Compound	Space group	System	Method	Remark	Result
MnWO₄	Cmcm	neutral point defect v_Mn, 36-atom supercell	DFT (r2SCAN)	not the ground state	mean radial shift ⟨Δr⟩ of the defect's first neighbours (negative if inward) 0.437 Å; maximum displacement of a host atom from its unrelaxed position 0.836 Å
YTi₂Al₄	I4/mmm	neutral point defect Nᵢ, 28-atom simulation cell, with respect to the elemental phases	hybrid DFT (HSE06)	doubtful: it includes the strain energy of another functional's geometry	formation energy -1.78 eV
Sr₂Zn₃Al₅	P4̄m2	neutral point defect v_Al (site 3 of 4), 30-atom simulation cell, with respect to the elemental phases	DFT-PBEsol	-	formation energy 1.35 eV
TiGa2	-	(001) film, about 12 Å thick, with Ge for the outermost Ga	DFT (r2SCAN)	-	work function Φ 3.97 eV
Ca₅Mg	P6̄m2	(112̄0) facet, 3.8 Å thick	PET-OMAD-S (machine-learned potential)	-	E_surf 0.50 J/m^2
CuBiMo₂O₈	P1	neutral point defect Bi_Mo (5-fold site), 36-atom supercell	hybrid DFT (HSE06)	-	theoretical gap between the highest occupied and lowest unoccupied levels 2.238 eV; net spin magnetisation per cell 1 Bohr magnetons; largest single-site spin moment (m_max) 0.749 Bohr magnetons
Cs2BaI4	C2/m	(010) surface, 10.1 Å film	hybrid DFT (HSE06)	-	E_surf 0.17 J/m^2
GeSSe	P2₁/c	-	PBEsol+D3(BJ)	doubtful: it includes the strain energy of another functional's geometry	enthalpy of formation -0.30 eV atom⁻¹
ScSb₅Se₆Te₃	Cm	isolated sheet, 1L nanosheet	r2SCAN+D3(BJ)	-	energy of cleavage 0.35 J/m^2
V2GaC	P63/mmc	-	PBEsol+DMFT	-	maximum PM-phase persistent d-shell moment 0.151 Bohr magnetons; largest instantaneous d-electron local moment 1.794 Bohr magnetons
Ti₃FePd₁₂	P6̄m2	-	DFT (r2SCAN)	-	length of lattice vector a 5.508 Å; c 8.941 Å
SiSn	Imm2	-	DFT (r2SCAN)	-	length of lattice vector a 4.233 Å; b lattice parameter 4.259 Å; c 30.12 Å
Hf₃S₄Se₂	P31m	isolated sheet, 3-layer stack	HSE06+D3	doubtful	EA 4.87 eV
As2SSe2	C2/m	Cd substituting for As (6-fold site), 1 in 12	rVV10	-	ΔE_sub -0.25 eV
NbV₄Ru	Amm2	-	DFT (r2SCAN)	-	theoretical VBM–CBM gap 0.00 eV
Ba2TeH2	I4/mmm	-	DFT (r2SCAN)	-	average electron effective mass 0.47 m_0
Ga₃Al₂BAs₆	P1	point defect Zn_Al (site 1 of 2), substitution level 1/4	DFT (r2SCAN)	-	length of lattice vector a 3.885 Å; b lattice parameter 6.766 Å; c 10.38 Å; average of the 4 shortest interatomic distances from the doping site 2.428 Å; change in average atomic volume -0.541 %
HfSi₂C₃	Imm2	(100) facet, 8.0 Å thick	HLE16	-	EA 4.19 eV
Cu3Sn	-	(111) film, about 9 Å thick, with Pt for the outermost Sn	DFT (r2SCAN)	-	work function Φ 4.94 eV
Co2PdNi	P-6m2	(11-20) surface, 6.4 Å film	vdW-DF2	-	net magnetization 1.16 Bohr magnetons per atom
Sr6IrRh	Amm2	neutral Sr vacancy (site 4 of 4), 24-atom cell	DFT (r2SCAN)	-	maximum displacement of a host atom from its unrelaxed position 0.750 Å
Ag₃PSe₄	I4̄2m	point defect Pb_Ag (site 1 of 2), substitution level 1/12	DFT (r2SCAN)	-	theoretical largest spacing between adjacent energy levels near the Fermi level 0.383 eV; theoretical gap between the highest occupied and lowest unoccupied levels 0.000 eV
Ti₂CSb	R3̄m	-	DFT-PBEsol	-	density of electronic states g(E) within roughly 0.4 eV on either side of the Fermi level 0.804 states/eV per atom
Ni₂CuAl₅	R3m	(112̄0) facet, 6.9 Å thick	r2SCAN+rVV10	-	density of electronic states g(E) within roughly 0.2 eV on either side of the Fermi level 0.531 states/eV per atom